Calculated properties

Crystal & System & Theory & Remark & Result \\
\hline
wurtzite CoO(0001) with 5.7 bridging OH per nm² (a model of cobalt's native oxide) & reaction MoO2Cl2 → MoO2Cl* + Cl*, 1.40 nm² cell & r2SCAN+rVV10 & other bonds change too & Bader charge of the reacting Co atom at the transition state 1.23 e; Bader charge of the reacting O atom at the transition state -1.05 e; Bader charge of the reacting Mo atom at the transition state 2.54 e; Bader charge of the reacting Cl atom at the transition state -0.69 e \\
In–As bond scission in In(OH)$_{2}$(H$_{2}$O)-AsH$_{2}$, a molecular model of InAs, via acidic hydrolysis with H$_{3}$O⁺ in water & hydrolysis in 1 M etchant with 3 extra explicit solvent waters & PBE0-D3(BJ)/SMD//B3LYP-D4 & this method missed its lab check; the change with temperature is unreliable; the metal has fewer neighbors than in many solids, so may react far more easily than its film; the metal may hold too few waters; ωB97M-V's barriers on metals are below measured ones & log10 of the Eyring rate per bond in s⁻¹ (80 °C, 1 mol/L of etchant) -0.1; log10 of the Eyring rate per bond in s⁻¹ (160 °C, 1 mol/L of etchant) 2.3 \\
Nb(CO)* dissociation to Nb* + CO* over Si-terminated NbSi$_{2}$(10$\bar{1}$2) & - & harmonic transition-state theory on rev-vdW-DF2 & this method missed its lab check on barriers; the surface itself rearranges & log10 of the forward rate constant in s⁻¹ (200 °C) 4.8; log10 of the forward rate constant in s⁻¹ (300 °C) 6.4; log10 of the forward rate constant in s⁻¹ (400 °C) 7.5; log10 of the backward rate constant in s⁻¹ (300 °C, per site at unit coverages) 9.9 \\
Mo_2 cluster on monolayer WS$_{2}$ & putative global minimum, unreacted with the surface & DFT (PBEsol) & the same calculation in r2SCAN+rVV10 missed its lab check & binding energy per atom against isolated adatoms (positive if bound) 1.45 eV; energy to detach one atom as an isolated adatom 2.90 eV; energy per atom relative to the bulk metal 4.16 eV; binding energy per atom against free atoms (positive if bound) 2.96 eV \\
Zr-substituted Pca2₁ HfO$_{2}$, 25% of cation sites & stress-free cell, one SQS of composition Hf$_{24}$Zr$_{8}$O$_{64}$, uniform +P to -P reversal, polar ↔ spacer layers & r2SCAN meta-GGA & the same calculation in r2SCAN+rVV10 missed its lab check; another path to the same state is lower; real films switch at far lower fields & intrinsic coercive field from the path's steepest slope (forward) 15.1 MV/cm; intrinsic coercive field from the path's steepest slope (backward) 15.2 MV/cm \\
AlN(10$\bar{1}$0) slab with a single H adsorbed on every top-layer N and a single NH$_{2}$ on every top-layer Al & band of the scissor of NH2 bonded to Al (4 modes per cell) at the reacting site before the step N-H* + Hf(NMe2)4 → N-Hf(NMe2)3* + HNMe2, cell area 0.9 nm² & DFT (PBEsol) & not checked against measurements; rough, from few k-points & infrared intensity (per cell, summed over both in-plane directions) 8.3 km/mol \\
bare TiN(100) against amorphous Al$_{2}$O$_{3}$ terminated by 7.2 OH per nm² & initial uptake of W(CO)6 after the inhibitor (dimethylamino)trimethylsilane (100 Pa; a full layer wherever it stays), 10 Pa precursor partial pressure & transition-state theory on optB88-vdW//r2SCAN+rVV10 (no better than guessing on published processes) & r2SCAN+rVV10 missed its lab check on sticking probabilities; first steps on ideal surfaces, not a film's selectivity; one patch of a glass that a learned potential made; the limits are for a further step that takes 1 s or no time; the slab has a lower form; this approach missed its lab check on selectivity & lower limit of log10 of the uptake rate on TiN(100) over that on Al2O3 (150 °C) 28.5; upper limit of log10 of the uptake rate on TiN(100) over that on Al2O3 (150 °C) 31.0 \\
hydroxylated monoclinic HfO2(-111), with 2.3 terminal OH and 2.3 bridging OH per nm² & C atom (in C6H16HfN2; bonded to 3 H and C; C-C 1.52 Å) of the adsorbed product of the step O-H* + O-Hf(NEtMe)3* → (O)2Hf(NEtMe)2* + HNEtMe (earlier: Hf(NEtMe)4 binds at O-H and loses NEtMe as HNEtMe), coverage 0.76 per nm² & PBEsol ΔSCF on r2SCAN+rVV10 geometries & its lab check passed, but had no case like this; the product may have lower forms & core-level C 1s binding energy (from the vacuum level of the adsorbate-free surface, calibrated to one measured line) 289.92 eV \\
InP & substitutional beryllium impurity at the indium site, charge state -1, free-carrier scattering neglected, defect concentration 1 × 10²⁰ cm⁻³ & HSE06 (partly with r2SCAN force constants) + T-matrix and Boltzmann transport & the same calculation in r2SCAN missed its lab check on dopants that give free carriers; the defect's scattering is probably a little low & lattice thermal conductivity at 300 K (free paths limited by boundaries to 20 nm) 3.83 W/(m K); lattice thermal conductivity at 300 K (free paths limited by boundaries to 100 nm) 8.75 W/(m K); lattice thermal conductivity at 300 K (free paths limited by boundaries to 1000 nm) 19.4 W/(m K) \\
gas-phase dissociative ionization e⁻ + ZrCl4(SMe2) → ZrCl4⁺ + Me2S + 2 e⁻ & - & ωB97M-V//ωB97X-D3(BJ) & not checked against measurements & thermochemical threshold energy at 0 K 12.06 eV \\
amorphous Ga-Zn oxide (Ga:Zn = 1:2) & H atom (neighbours Zn at 1.60 Å (which has 3 O), Zn at 1.64 Å (2 O); nearest O at 2.41 and 2.91 Å) at interstitial H (charge -1; as H on metal; nearest metals Zn at 1.6 Å, Zn at 1.6 Å, Zn at 2.6 Å, Zn at 2.8 Å and Zn at 3.5 Å) & LAK on r2SCAN geometries & such values missed their lab check, which had only other elements; a learned potential made the glass; usually not the lowest form at this charge; includes a lasting rearrangement of the glass & quadrupole coupling C_Q of ²H 0.059 MHz; field-gradient asymmetry η 0.89 \\
single O atom adsorbed on monolayer WSe$_{2}$ & - & transition-state theory on HSE06//r2SCAN+rVV10 with r2SCAN+rVV10's prefactor & the same calculation in r2SCAN+rVV10 missed its lab check on barriers; the saddle lies beneath the surface & rate per path of hopping in the easiest direction (25 °C) 3.3e-29 s⁻¹; rate per path of hopping in the easiest direction (100 °C) 7.8e-21 s⁻¹; rate per path of hopping in the easiest direction (250 °C) 2.8e-11 s⁻¹; rate per path of hopping in the easiest direction (400 °C) 5.8e-06 s⁻¹ \\